Simulation summary

boron nitride (BN), struck B lattice atom, hexagonal BN structure, bonded to 3 N, 192-atom cell at 0 K, at r2SCAN+rVV10's lattice, kicked about 3° off [-1010], 3° from pointing at a bonded neighbour, on a line that passes 0.1 Å from the N atom 1.4 Å ahead, one trajectory after a recoil of 39.1 eV
functional: r²SCAN molecular dynamics
kinetic energy of the primary knock-on atom at 2.13 fs: 23.57 eV
kinetic energy of the primary knock-on atom at 3.02 fs: 7.02 eV
kinetic energy of the primary knock-on atom at 4.66 fs: 0.93 eV
kinetic energy of the primary knock-on atom at 6.96 fs: 2.85 eV
kinetic energy of the primary knock-on atom at 10 fs: 4.18 eV
kinetic energy of the primary knock-on atom at 16.06 fs: 2.98 eV